Simulation summary

Calculations on the (1 0 0) CaMnBi2 surface in P4/nmm (9.1 Å thin film) with r2SCAN (remark: not the ground state; doubtful: it includes the strain energy of another functional's geometry) yield a surface energy of 0.6 J m-2.

With r2SCAN, we obtain for the (001) surface of rock-salt CsCl in Fm-3m (14.2 Å film) a surface energy of 0.1 J m-2.